formula  symmetry  case  theory  remark  result
monoclinic HfPbO3  C2/m  -  HSE06 hybrid DFT  -  lattice parameter a 11.02 angstrom; b lattice parameter 3.993 angstrom; cell length c 7.008 angstrom; ρ_calc 9.410 g/cm^3; avg. NN distance r_NN 2.086 angstrom; ∠(a, c) of the conventional cell 96.98 deg
orthorhombic Cu2ScLuO2SeS  Imm2  -  r2SCAN meta-GGA  -  average electron effective mass 1.62 m_e
Ir2CoPt  P4mm  (110) surface, 3.8 Å film  PBEsol+DMFT  -  maximum long-time d-shell magnetic moment in the paramagnetic phase 1.186 μB; max. instantaneous d moment 1.762 μB; quasi-particle mass in units of the bare band mass 2.190
trigonal TiCdTeO6  P312  -  r2SCAN+D3(BJ)-ATM  doubtful  hole effective mass (harmonic mean over directions) 1.935 m_e